Calculated properties

tetragonal niobium cobalt carbide NbCoC2 (space group P4/mmm) by PET-OMat-S (machine-learned potential) → Voigt–Reuss–Hill shear modulus 138.5 GPa, Young's modulus (Voigt–Reuss–Hill average) 354.2 GPa, formation energy referenced to the Fm-3m phases of NbC and CoC 152.5 meV per atom, polycrystalline Poisson's ratio ν (Hill average) 0.279, vL (polycrystal) 7.923 km s⁻¹, isotropic aggregate VS 4.386 km s⁻¹
cubic Mn3FeAu8Zn4 intermetallic (space group Pm-3m) by MACE-MPA-0 (machine-learned potential) → Voigt–Reuss–Hill shear modulus 21.55 GPa, Young's modulus (Voigt–Reuss–Hill average) 61.08 GPa, ω_max(Γ) of the simulation cell 179.1 cm-1, formation energy referenced to the Fm-3m phases of MnAu2Zn and FeAu2Zn -8.702 meV per atom, polycrystalline Poisson's ratio ν (Hill average) 0.417
La2Pd3Pt9Sb2 (space group I4/mmm) by PET-MAD-S 1.6 (machine-learned potential) → Voigt–Reuss–Hill shear modulus 51.05 GPa, Young's modulus (Voigt–Reuss–Hill average) 137.8 GPa, ω_max(Γ) of the simulation cell 172.9 cm-1, formation energy referenced to the P4/mmm phases of LaPd6Sb and LaPt6Sb -19.14 meV per atom, polycrystalline Poisson's ratio ν (Hill average) 0.349, vL (polycrystal) 3.798 km s⁻¹
orthorhombic LaRh2Pt3 intermetallic (space group Cmmm) by SevenNet-0 (machine-learned potential) → Voigt–Reuss–Hill shear modulus 53.46 GPa, Young's modulus (Voigt–Reuss–Hill average) 144.7 GPa, polycrystalline Poisson's ratio ν (Hill average) 0.353, vL (polycrystal) 4.116 km s⁻¹, isotropic aggregate VS 1.962 km s⁻¹, θD from the mean sound velocity 248.2 K
tetragonal Ta4Ir5Zn intermetallic (space group P4/mmm) by PET-OMat-S (machine-learned potential) → Voigt–Reuss–Hill shear modulus 84.82 GPa, Young's modulus (Voigt–Reuss–Hill average) 227.3 GPa, single-crystal elastic constant C11 355.1 GPa, single-crystal elastic constant C12 163.0 GPa, single-crystal elastic constant C13 184.8 GPa, single-crystal elastic constant C33 355.5 GPa
tetragonal AsCd4ISe2 (space group I-42m) by GGA-PBEsol → Voigt–Reuss–Hill shear modulus 12.78 GPa, Young's modulus (Voigt–Reuss–Hill average) 34.91 GPa, single-crystal elastic constant C11 52.27 GPa, single-crystal elastic constant C12 38.30 GPa, single-crystal elastic constant C13 38.19 GPa
MgAgInSe2S (space group Cm) by PET-OMat-S (machine-learned potential) → Voigt–Reuss–Hill shear modulus 14.54 GPa, Young's modulus (Voigt–Reuss–Hill average) 39.43 GPa, ω_max(Γ) of the simulation cell 299.3 cm-1, formation energy referenced to the Cm phases of MgAgInSe3 and MgAgInS3 12.71 meV per atom, polycrystalline Poisson's ratio ν (Hill average) 0.356, vL (polycrystal) 3.811 km s⁻¹
Hf5ZrFeSn2 (space group Amm2) by PET-OMat-S (machine-learned potential) → Voigt–Reuss–Hill shear modulus 57.91 GPa, Young's modulus (Voigt–Reuss–Hill average) 148.2 GPa, ω_max(Γ) of the simulation cell 216.0 cm-1, formation energy referenced to the P-62m phases of Zr6FeSn2 and Hf6FeSn2 8.240 meV per atom, polycrystalline Poisson's ratio ν (Hill average) 0.279, vL (polycrystal) 4.091 km s⁻¹
orthorhombic CoHf3NbSb2Ti2 (space group Amm2) by MACE-MPA-0 (machine-learned potential) → Voigt–Reuss–Hill shear modulus 56.26 GPa, Young's modulus (Voigt–Reuss–Hill average) 149.1 GPa, ω_max(Γ) of the simulation cell 199.2 cm-1, formation energy referenced to the P-62m phases of Hf3Ti3CoSb2 and Hf3Nb3CoSb2 -3.765 meV per atom, polycrystalline Poisson's ratio ν (Hill average) 0.325, vL (polycrystal) 4.686 km s⁻¹
monoclinic Br4Cl4LiMn2Na3 (space group Pm) by r²SCAN → Voigt–Reuss–Hill shear modulus 11.63 GPa, Young's modulus (Voigt–Reuss–Hill average) 29.02 GPa, maximum spin magnetic moment on a single atom 4.585 Bohr magnetons, formation energy referenced to the Pmm2 phases of Li2MnBr2Cl2 and Na2MnBr2Cl2 3.437 meV per atom, polycrystalline Poisson's ratio ν (Hill average) 0.248, vL (polycrystal) 3.380 km s⁻¹
CrTiHfN3 (space group P3m1) by MACE-MPA-0 (machine-learned potential) (remark: not the ground state) → Voigt–Reuss–Hill shear modulus 115.8 GPa, Young's modulus (Voigt–Reuss–Hill average) 300.1 GPa, single-crystal elastic constant C11 396.7 GPa, single-crystal elastic constant C12 167.8 GPa, single-crystal elastic constant C13 166.3 GPa, single-crystal elastic constant C33 415.3 GPa
Hf2Ir2CoNiAl2 (space group P-4m2) by PET-OMat-S (machine-learned potential) → Voigt–Reuss–Hill shear modulus 51.15 GPa, Young's modulus (Voigt–Reuss–Hill average) 140.6 GPa, single-crystal elastic constant C11 273.8 GPa, single-crystal elastic constant C12 116.7 GPa, single-crystal elastic constant C13 168.6 GPa, single-crystal elastic constant C33 221.6 GPa